Crystal	Space group	System	Functional	ΔHf [eV atom⁻¹]
boron arsenide (BAs)	P63/mmc	atomically thin sheet, 1L nanosheet	rev-vdW-DF2	0.51